Crystal & Case & Functional & Remark & Work function [eV] \\
\hline
WPI & 2D slab, +1.5% in-plane biaxial strain & LDA & doubtful & 3.3 \\
Hf$_{2}$TaSe$_{6}$ (hafnium tantalum selenide) & 2D slab, +0.8% in-plane biaxial strain & LDA & - & 5.2 \\
ZrMoS$_{4}$ (zirconium molybdenum sulfide) & 2D slab & PBE & - & 6.2 \\
WTiSe$_{4}$ (tungsten titanium selenide) & 2D slab & HSEsol & doubtful: this k-mesh is coarse for a metal & 5.9 \\
VSnSe$_{4}$ (vanadium tin selenide) & 2D slab, uniaxial strain ε$_{yy}$ = +1%, y in-plane and ⊥ shortest lattice vector & PBEsol & - & 5.4 \\
SnHfS$_{2}$Se$_{2}$ & 2D slab, uniaxial strain ε$_{yy}$ = -1%, y in-plane and ⊥ shortest lattice vector & PBE & doubtful & 6.2 \\
RuFeBr$_{6}$ (ruthenium iron bromide) & 2D slab, +1.6% in-plane biaxial strain & PBE & doubtful & 5.8 \\
Ta$_{2}$CTe$_{2}$ & 2D slab & r2SCAN & - & 4.3 \\
C & sheet, +2% uniaxial strain in its plane, at right angles to a shortest lattice vector, other dimensions held & r2SCAN & - & 4.4 \\
CrSSe & sheet & PBEsol & doubtful & 5.4 \\
nickel oxide & 2D slab & HSE06 & doubtful: this k-mesh is coarse for a metal & 4.9 \\
TaMoSe$_{4}$ (tantalum molybdenum selenide) & 2D slab, uniaxial strain ε$_{yy}$ = -3%, y in-plane and ⊥ shortest lattice vector & PBE & - & 5.4 \\
ordered Zr$_{0.5}$Ti$_{0.5}$Te$_{2}$ & 2D slab, +2.4% in-plane biaxial strain & HSE06 & - & 4.8 \\
PbCrTe3 & sheet & PBEsol & - & 4.8 \\
TiSSe & 2D slab & HSE06 & doubtful: this k-mesh is coarse for a metal & 5.2 \\
TaMoS$_{4}$ (tantalum molybdenum sulfide) & 2D slab, +1.6% in-plane biaxial strain & WC & - & 6.1 \\
cobalt dioxide & 2D slab, uniaxial strain ε$_{yy}$ = +0.8%, y in-plane and ⊥ shortest lattice vector & PBEsol & - & 7.6 \\
ordered Hf$_{0.5}$Ti$_{0.5}$Se$_{2}$ & 2D slab, uniaxial strain ε$_{xx}$ = +4%, x ∥ shortest lattice vector & PBE & - & 5.3 \\
WTe2 & sheet, +0.8% biaxial strain in its plane & PBE & - & 4.4 \\
Zr2Se3Te & sheet, on the lattice of W2Se3Te & PBEsol & doubtful & 4.9 \\
ordered MnPS$_{1.5}$Te$_{1.5}$ & 2D slab, +1% in-plane biaxial strain & PW91 & doubtful & 4.8 \\
WReO$_{6}$ (tungsten rhenium oxide) & 2D slab, +2.4% in-plane biaxial strain & r2SCAN & doubtful & 5.7 \\
niobium diselenide & 2D slab & r2SCAN & - & 5.0 \\
ordered HfS$_{0.75}$Te$_{0.75}$Se$_{0.5}$ & 2D slab & WC & doubtful & 5.1 \\
VSn$_{3}$S$_{8}$ (vanadium tin sulfide) & 2D slab, +3% in-plane biaxial strain & RPBE & doubtful: the cells may be in different spin or electronic states, so their differences needn't come from the stated change & 6.2 \\
WReTe$_{4}$ (tungsten rhenium telluride) & 2D slab & revPBE & - & 4.3 \\
Nb2WMoS6Se2 & sheet & MS2 & - & 6.1 \\
HfTaSe4 & sheet & PBEsol & - & 4.9 \\
ZrSnSe$_{4}$ (zirconium tin selenide) & 2D slab & r2SCAN & - & 6.0 \\
ordered Hf$_{0.5}$Zr$_{0.5}$SeTe & 2D slab, ε = +2% along the shortest lattice translation, zero transverse strain & PBE & - & 5.0 \\
LiSbSe$_{2}$ & 2D slab & PBE & doubtful & 4.6 \\
WSnS$_{2}$Se$_{2}$ & 2D slab & HSE06 & doubtful: this k-mesh is coarse for a metal & 5.5 \\